{"compound": "Y5RhTe4", "space_group": "I4/mmm", "method": "r2SCAN+rVV10", "V/N [A^3/atom]": 27.9}